Computed values

orthorhombic La$_{4}$NiAg$_{3}$ in Pmm2, No. 25 / DFT (r2SCAN) / 4d orbital population per Ag atom (occupied states): 9.7 / silver 4d band centre (filled states only, Fermi level at zero): -5.30 eV
tetragonal ordered YSb$_{0.2}$As$_{0.8}$ in I4/m, No. 87 / r2SCAN+rVV10 / unscreened Drude plasma energy: 1.97 eV / lowest bulk plasmon energy: 16.14 eV / solar absorptance α$_{s}$ (opaque): 62 % / luminous transmittance of a 10 nm thick film: 39 % / hyperbolic bandwidth: 0.00 eV / average interband contribution to Im(ε) in the 800–2500 nm range: 6.8
Co2NiPtN in P4/mmm, no. 123 / DFT (r2SCAN) / C$_{abs}$/V of a small sphere in water (400–700 nm): 16 μm²/μm³ / C$_{abs}$/V of a small sphere in water (700–1350 nm): 4.4 μm²/μm³
HfZr in Pmma / DFT (r2SCAN) / calculated band gap including spin-orbit coupling: 0.00 eV
tetragonal CuAgAu$_{2}$ in P4/mmm, No. 123 / DFT (r2SCAN) / reflectivity (450 nm): 48 % / reflectivity (550 nm): 64 % / reflectivity (633 nm): 82 % / reflectivity (650 nm): 85 %
tetragonal Nb$_{2}$Fe$_{5}$GeB$_{2}$ in P4/mbm, No. 127 / DFT (r2SCAN) / B$_{0}$: 196 GPa
tetragonal LaCuPO in P4/nmm, No. 129 / DFT (r2SCAN) / modulus of rigidity (G): 49.1 GPa / modulus of elasticity: 125 GPa / Poisson's ratio (μ): 0.27 / crystallographic density D$_{x}$: 6.06 g cm⁻³ / K: 89.2 GPa / A^U: 0.49
rhombohedral Na$_{3}$NiRh$_{3}$O$_{8}$ in R-3m, No. 166 / r2SCAN+U / degree of spin polarisation at the Fermi energy: 100 %
hexagonal LaCu$_{2}$Zn in P6$_{3}$/mmc, No. 194 / DFT (r2SCAN) / ε″ (interband, 0.5 eV): 66 / ε″ (interband, 0.75 eV): 59 / ε″ (interband, 1 eV): 23 / ε″ (interband, 1.25 eV): 14 / ε″ (interband, 1.5 eV): 23 / ε″ (interband, 2 eV): 12
monoclinic CrRhTe$_{4}$ in P2/m, No. 10 / r2SCAN+rVV10 / plasma energy: 3.26 eV / root mean square (RMS) electron velocity on the Fermi surface: 4.59 ×10⁵ m/s / bulk resistivity × electron mean free path: 22.5 ×10⁻¹⁶ Ω m² / minimum plasma frequency: 2.17 eV / highest plasma frequency ω$_{p}$ in any direction: 4.15 eV / ρλ along the most favorable axis: 14.3 ×10⁻¹⁶ Ω m²
trigonal WMo$_{3}$Te$_{2}$Se$_{4}$S$_{2}$ in P3m1, No. 156 / r2SCAN+rVV10 / Mo–S nearest-neighbor distance: 2.44 Å / Mo–Se nearest-neighbor distance: 2.53 Å / W–Te nearest-neighbor distance: 2.69 Å
cubic BaSr$_{3}$Ag in Pm-3m, No. 221 / DFT (r2SCAN) / reflectivity (450 nm): 43 % / reflectivity (550 nm): 59 % / reflectivity (633 nm): 54 % / reflectivity (650 nm): 55 %
Mg(VO)4(PO4)4 in P1 / r2SCAN+U / average atomic basin volume of magnesium from Bader analysis: 5.2 Å³ / average atomic basin volume of vanadium from Bader analysis: 6.7 Å³ / average atomic basin volume of phosphorus from Bader analysis: 2.7 Å³ / average atomic basin volume of oxygen from Bader analysis: 14.4 Å³
monoclinic RbNbO(P$_{2}$O$_{7}$) in P2$_{1}$/c, No. 14 / DFT (r2SCAN) / modulus of rigidity (G): 20.8 GPa / modulus of elasticity: 51.9 GPa / Poisson's ratio (μ): 0.25 / crystallographic density D$_{x}$: 3.27 g cm⁻³ / K: 34.1 GPa / A^U: 1.3
V3AlB4 in Pmmm / DFT (r2SCAN) / L*: 77 / redness (a*): -3 / b* coordinate in CIELAB colour space: 3 / CIELAB chroma C*: 4
rhombohedral K$_{2}$TlSc$_{3}$F$_{12}$ in R-3m, No. 166 / hybrid DFT (HSE06) / calculated minimum direct band gap: 6.52 eV / calculated band gap including spin-orbit coupling: 6.27 eV / calculated smallest same-k valence-to-conduction gap with SOC: 6.30 eV
monoclinic Zr$_{3}$Pt$_{2}$Ga$_{4}$ in C2/m, No. 12 / DFT (r2SCAN) / average partial charge on zirconium by Bader partitioning: 1.43 e / average partial charge on platinum by Bader partitioning: -1.72 e / average partial charge on gallium by Bader partitioning: -0.21 e
cubic Ca$_{4}$P$_{6}$N$_{12}$S in I-43m, No. 217 / hybrid DFT (HSE06) / calculated minimum direct band gap: 5.88 eV / calculated band gap including spin-orbit coupling: 5.50 eV
orthorhombic Ta$_{3}$PdN in Cmcm, No. 63 / DFT (r2SCAN) / average interband contribution to Im(ε) in the 800–2500 nm range: 45
tetragonal Ca$_{2}$MgSbN in P4/mmm, No. 123 / DFT (r2SCAN) / N-site V$_{zz}$: 3.65 ×10²¹ V/m² / asymmetry parameter η of the N EFG tensor: 0.00 / N NQCC (absolute value): 1.81 MHz / highest nuclear quadrupole resonance frequency of nitrogen: 1.35 MHz
orthorhombic C$_{6}$H$_{4}$Cl$_{2}$CoN$_{2}$ in Pnma, No. 62 / r2SCAN+rVV10 / electron DOS effective mass: 11 m₀ / effective conduction band density of states (300 K): 9.5e+20 per cm³ / energy distance to the next-lowest conduction band with the same spin orientation: 0.00 eV / energy separation to the opposite-spin conduction band minimum: 0.53 eV / effective mass (holes): 14 m₀ / m$_{h}$* (DOS): 10 m₀
tetragonal Cs$_{2}$OsCl$_{4}$F$_{2}$ in I4/mmm, No. 139, 189Os Mössbauer effect / r2SCAN+rVV10 / Os isomer shift relative to a ¹⁸⁹Ir source: 0.95 mm/s
rhombohedral Ni$_{3}$Pd$_{3}$S$_{8}$ in R-3m, No. 166 / DFT (r2SCAN) / volume scaling exponent of the magnetic moment: 9.64 / K: 115 GPa
monoclinic Nb$_{2}$Mo$_{2}$C$_{3}$ in C2/m, No. 12 / DFT (r2SCAN) / Mo NQCC (absolute value): 3.77 MHz / highest nuclear quadrupole resonance frequency of molybdenum: 1.13 MHz
trigonal CaScCu$_{2}$Si$_{2}$ in P-3m1, No. 164 / DFT (r2SCAN) / B$_{0}$: 84 GPa
hexagonal Na$_{6}$CoS$_{4}$ in P6$_{3}$mc, No. 186 / DFT (r2SCAN) / largest on-site spin moment (sphere-integrated): 2.35 μ_B / total energy of the lowest non-AM ordering minus that of the lowest AM ordering: -0.6 meV per magnetic atom
Zr4ZnAl in I422 / DFT (r2SCAN) / ε″ (interband, 0.5 eV): 88 / ε″ (interband, 0.75 eV): 67 / ε″ (interband, 1 eV): 48 / ε″ (interband, 1.25 eV): 39 / ε″ (interband, 1.5 eV): 28 / ε″ (interband, 2 eV): 26
tetragonal YNiZnGe$_{2}$ in I-4m2, No. 119 / DFT (r2SCAN) / calculated bandgap: 0.00 eV
orthorhombic FeSeS in Pmn2$_{1}$, No. 31 / DFT (r2SCAN) / elastic constant C$_{11}$: 272 GPa / elastic constant C$_{12}$: 40.2 GPa / elastic constant C$_{13}$: 89.5 GPa / elastic constant C$_{22}$: 351 GPa / elastic constant C$_{23}$: 40.7 GPa / elastic constant C$_{33}$: 278 GPa
orthorhombic Ba$_{5}$As$_{2}$PO in Cmc2$_{1}$, No. 36 / r2SCAN+rVV10 / electron effective mass m*: 2.30 m₀
tetragonal HfZr$_{2}$As$_{2}$ in P4/mbm, No. 127 / DFT (r2SCAN) / average atomic basin volume of hafnium from Bader analysis: 19.0 Å³ / average atomic basin volume of zirconium from Bader analysis: 15.5 Å³ / average atomic basin volume of arsenic from Bader analysis: 22.9 Å³
orthorhombic Na$_{2}$AgSnBr$_{5}$ in Cmc2$_{1}$, No. 36 / r2SCAN+rVV10 / average atomic basin volume of sodium from Bader analysis: 10.9 Å³ / average atomic basin volume of silver from Bader analysis: 23.1 Å³ / average atomic basin volume of tin from Bader analysis: 22.7 Å³ / average atomic basin volume of bromine from Bader analysis: 39.1 Å³